| crystal | space group | theory | enthalpy of formation [eV per atom] |
|---|---|---|---|
| MgBaPF | P4/nmm, No. 129 | r2SCAN meta-GGA | -2.31 |
| TaZrInN₄ | P4₁22, No. 91 | r2SCAN meta-GGA | -1.11 |